DFT results

Calculations on Fe_Ru in Ru2B3 (P63/mmc, hexagonal) (1 in 16) with hybrid DFT (HSE06) yield a ΔE_sub of 2.1 eV.
Calculations on Bi_Si in BC8 Si (1 in 64) with r2SCAN+rVV10 yield a ΔE_sub of 1.5 eV.
With N12, we obtain for N substituting for O in SrRuTeO6 (P312) (1 in 18) (remark: doubtful: it includes the strain energy of another functional's geometry) a ΔE_sub of 3.3 eV.
Calculations on As_S in GaCuMg2S4 (I-42m, tetragonal) (1 in 16) with SevenNet-0 (machine-learned potential) yield a ΔE_sub of 2.0 eV.
With DFT (r2SCAN), we obtain for Cs_K (10-fold site) in PdK5O2Br (P4/mmm, tetragonal) (1 in 20) a ΔE_sub of 0.1 eV.
With DFT-PBEsol, we obtain for Sn_Ga in AlGaIn2As4 (I-42m, tetragonal) (1 in 5) (remark: doubtful) a ΔE_sub of 0.8 eV.
Calculations on Ru_Zr in t-ZrO2 (1 in 16) with DFT (r2SCAN) yield a ΔE_sub of 9.0 eV.
Calculations on Co_Ir in Ir3Ba2O9 (I23, cubic) (1 in 6) with hybrid DFT (HSE06) (remark: doubtful: the cells may be in different spin or electronic states, so their differences needn't come from the stated change) yield a ΔE_sub of -1.8 eV.
With hybrid DFT (HSE06), we obtain for Cl_Se (site 1 of 4) in Cd3MgSe2Te2 (P3m1, trigonal) (1 in 12) (remark: doubtful: it includes the strain energy of another functional's geometry) a ΔE_sub of 0.8 eV.
With r2SCAN+SOC, we obtain for Pb substituting for Al in Ta2AlC MAX phase (P63/mmc) (1 in 8) a ΔE_sub of 1.9 eV.
With PET-MAD-S 1.6 (machine-learned potential), we obtain for Si_As (site 2 of 2) in In6PAs2Sb3 (P3m1, trigonal) (1 in 6) a ΔE_sub of 1.4 eV.
With r2SCAN+rVV10, we obtain for Au_Mn in L12 Ni3Mn (Pm-3m, cubic) (1 in 8) a ΔE_sub of 1.8 eV.
With DFT-PBEsol, we obtain for As_P in Pt2BaP (I41/amd, tetragonal) (1 in 8) a ΔE_sub of 0.6 eV.
Calculations on Sb_Te in HgCd3Se2Te2 (Amm2, orthorhombic) (1 in 8) with optB86b-vdW (remark: doubtful: it includes the strain energy of another functional's geometry) yield a ΔE_sub of 1.3 eV.
With r2SCAN+rVV10, we obtain for Cu substituting for Fe in LiFePO4 (Cmcm) (1 in 4) (remark: doubtful: the reference from which the result counts may be unsound) a ΔE_sub of 1.0 eV.
Calculations on Zr substituting for Pt in PtS (P42/mmc) (1 in 16) with DFT-PBEsol yield a ΔE_sub of -1.1 eV.